interstitial H near the interface of amorphous SiO2 on amorphous InGaZnO4, 6.0 Å into the amorphous SiO2 from interface 2, bonded to 1 O at charge +1, bonded to 1 Si at charge -1 by r²SCAN (remark: one site in one model; one charge is only metastable; its depth differs with its charge; the same calculation in HSE06 missed its lab check) => transition level above valence band of amorphous InGaZnO4 (+1/0) 5.24 eV, transition level above valence band of amorphous InGaZnO4 (+1/-1) 3.76 eV, transition level above valence band of amorphous InGaZnO4 (0/-1) 2.27 eV